DFT results

amorphous HfO2 surface at a coverage of 6.7 OH per nm², intact adsorbed SnCl4, surface coverage 0.84 nm⁻² by r2SCAN on r2SCAN+rVV10 geometries (remark: one small patch, and a learned potential made the glass) -> adsorbate-induced vacuum level shift relative to the adsorbate-free surface 1.37 eV
α-cristobalite SiO2(101) with 2.4 OSiMe3 and 2.4 OH per nm², reacted HCHO (turned into C2H5O (with CH3 from the slab, on Si)), coverage 0.61 per nm² by r2SCAN on r2SCAN+rVV10 geometries (remark: one of several forms of this termination; other products may be lower) -> adsorbate-induced vacuum level shift relative to the adsorbate-free surface -0.21 eV
hydroxylated α-Al2O3(0001) surface with 15.3 bridging OH groups per nm², adsorbed product of the step Ni(CO)4 → Ni(CO)3* + CO, surface coverage 0.73 nm⁻² by r2SCAN on r2SCAN+rVV10 geometries (remark: the product may have lower forms) -> adsorbate-induced vacuum level shift relative to the adsorbate-free surface 0.73 eV
β-Si3N4(0001) surface with 6.0 NH2 and 6.0 NH groups per nm², adsorbed product of the step N-SiH(NMe2)2* + H → N-SiH(NMe2)* + HNMe2 (earlier: SiH(NMe2)3 binds at N-H and loses NMe2 as HNMe2), surface coverage 0.67 nm⁻² by r2SCAN on r2SCAN+rVV10 geometries (remark: the product may have lower forms) -> adsorbate-induced vacuum level shift relative to the adsorbate-free surface 0.16 eV